Crystal & System & Functional & Remark & Result \\
\hline
polar o-Hf0.5Zr0.5O2 with 3.12% of the cations replaced by Ca and 1.56% of the O sites left vacant as compensation & (001) film, in-plane biaxial strain -1%, a single quasi-random Zr16Hf15CaO63 configuration & r2SCAN+rVV10 & - & mean Ca charge state from Bader partitioning, positive for electron loss 1.57 e; mean Hf charge state from Bader partitioning, positive for electron loss 2.73 e; mean Zr charge state from Bader partitioning, positive for electron loss 2.69 e; mean O charge state from Bader partitioning, positive for electron loss -1.36 e \\
monoclinic P21/c ZrO2 with 3.12% cation-site Ca doping and 1.56% of O sites vacant for charge compensation & epitaxial constraint: polar phase (001), biaxial strain 0%, orientation of lowest energy for this phase, 1 SQS, Zr31CaO63 & r2SCAN+rVV10 & - & mean Ca charge state from Bader partitioning, positive for electron loss 1.57 e; mean Zr charge state from Bader partitioning, positive for electron loss 2.68 e; mean O charge state from Bader partitioning, positive for electron loss -1.34 e \\
tetragonal (P42/nmc) HfO2:Ca with Ca at a cation-site fraction of 3.12% and compensating V_O at an O-site fraction of 1.56% & epitaxial constraint: polar phase (111), biaxial strain 0%, orientation of lowest energy for this phase, 1 SQS, Hf31CaO63 & r2SCAN+rVV10 & the tetragonal cell is distorted, and is tetragonal only on average & mean Ca charge state from Bader partitioning, positive for electron loss 1.59 e; mean Hf charge state from Bader partitioning, positive for electron loss 2.73 e; mean O charge state from Bader partitioning, positive for electron loss -1.37 e \\